{"formula": "CmPd₃", "case": "film, in (111) orientation,, thickness ca. 7 Å, Cm → Zr substitution at the outermost Cm positions", "xc": "GGA-PBEsol", "total magnetic moment per atom [Bohr magnetons per atom]": 0.58}
{"formula": "TiTaO₄ (titanium tantalum oxide)", "sg": "P2₁/c, No. 14", "case": "(001) facet, film thickness 10.1 Å", "xc": "r²SCAN+rVV10", "total magnetic moment per atom [Bohr magnetons per atom]": 0.17}
{"formula": "matlockite-type terbium oxychloride(100) slab", "case": "film thickness 5.8 Å", "xc": "r²SCAN", "remark": "doubtful: the cell isn't fully relaxed", "total magnetic moment per atom [Bohr magnetons per atom]": 2.00}
{"formula": "intermetallic Fe₅Ga(100) slab", "sg": "C2/m, No. 12", "case": "film thickness 10.3 Å", "xc": "HSE", "total magnetic moment per atom [Bohr magnetons per atom]": 2.39}
{"formula": "intermetallic Fe₉Al₂Ga", "sg": "P-3m1, No. 164", "xc": "mBEEF", "total magnetic moment per atom [Bohr magnetons per atom]": 1.80}
{"formula": "VGaO3", "sg": "Cmcm", "case": "(010) surface, 18.1 Å film", "xc": "GGA-PBEsol", "remark": "not the ground state", "total magnetic moment per atom [Bohr magnetons per atom]": 0.40}
{"formula": "FeCo3Pd3", "sg": "Imm2", "case": "(010) surface, 7.1 Å film", "xc": "GGA-PBEsol", "total magnetic moment per atom [Bohr magnetons per atom]": 1.35}
{"formula": "NiAs-type cobalt monoantimonide(11-20) slab", "case": "film thickness 5.7 Å", "xc": "r²SCAN", "remark": "doubtful", "total magnetic moment per atom [Bohr magnetons per atom]": 0.31}
{"formula": "Mn₄PSbAs₂", "sg": "Cm, No. 8", "xc": "r²SCAN", "remark": "doubtful: this method may have relaxed the cell to another structure than the given one", "total magnetic moment per atom [Bohr magnetons per atom]": 1.80}
{"formula": "Ni₅Ge (nickel germanide)", "sg": "Cmmm, No. 65", "case": "(010) facet, film thickness 10.4 Å", "xc": "r²SCAN", "total magnetic moment per atom [Bohr magnetons per atom]": 0.31}
{"formula": "intermetallic TiCo₂Al₂", "case": "film, in (100) orientation,, t ≈ 11 Å, outermost Al atoms replaced with Ru", "xc": "GGA-PBEsol", "total magnetic moment per atom [Bohr magnetons per atom]": 0.24}
{"formula": "Fe₄Al₃Si (iron aluminum silicide)", "sg": "P4/mmm, No. 123", "case": "(110) facet, film thickness 4.0 Å", "xc": "HSE", "total magnetic moment per atom [Bohr magnetons per atom]": 1.30}
{"formula": "MnNiS₂O₈", "sg": "P-3m1, No. 164", "xc": "TASK", "total magnetic moment per atom [Bohr magnetons per atom]": 0.58}
{"formula": "PtNi2Cu3", "sg": "P3m1", "case": "(11-20) surface, 6.5 Å film", "xc": "GGA-PBEsol", "total magnetic moment per atom [Bohr magnetons per atom]": 0.19}
{"formula": "intermetallic Np₂Ni₂In", "sg": "P4/mbm, No. 127", "xc": "LDA (VWN)", "remark": "not the ground state", "total magnetic moment per atom [Bohr magnetons per atom]": 1.39}
{"formula": "intermetallic NbV₄Fe₅(110) slab", "sg": "P4/mmm, No. 123", "case": "film thickness 4.0 Å", "xc": "MS1", "remark": "doubtful", "total magnetic moment per atom [Bohr magnetons per atom]": 0.10}
{"formula": "PtCo₃Si₂ (platinum cobalt silicide)", "sg": "Pmc2₁, No. 26", "xc": "r²SCAN", "total magnetic moment per atom [Bohr magnetons per atom]": 0.35}
{"formula": "intermetallic MnNi₅", "sg": "Cmmm, No. 65", "xc": "GGA-PBEsol", "total magnetic moment per atom [Bohr magnetons per atom]": 0.99}
{"formula": "Nb8Mn5Fe3", "sg": "Pm-3m", "xc": "HISS", "total magnetic moment per atom [Bohr magnetons per atom]": 0.21}
{"formula": "intermetallic FeCo₈", "sg": "I4/mmm, No. 139", "xc": "GGA-PBEsol", "total magnetic moment per atom [Bohr magnetons per atom]": 1.72}
{"formula": "intermetallic Ru₃CoNiAl₅(110) slab", "sg": "P4mm, No. 99", "case": "film thickness 4.2 Å", "xc": "LDA", "total magnetic moment per atom [Bohr magnetons per atom]": 0.11}
{"formula": "InMnI₃ (indium manganese iodide)", "case": "film, in (110) orientation,, approximately 8 Å thick, indexed in the ordered unit cell, with Br on the outermost I sites", "xc": "TASK", "total magnetic moment per atom [Bohr magnetons per atom]": 1.00}
{"formula": "PuBr3", "sg": "Cmcm", "case": "sheet, 1 layer", "xc": "LDA (VWN)", "total magnetic moment per atom [Bohr magnetons per atom]": 1.25}
{"formula": "intermetallic ScZr₄Co₅(110) slab", "sg": "P4/mmm, No. 123", "case": "film thickness 8.9 Å", "xc": "r²SCAN", "total magnetic moment per atom [Bohr magnetons per atom]": 0.26}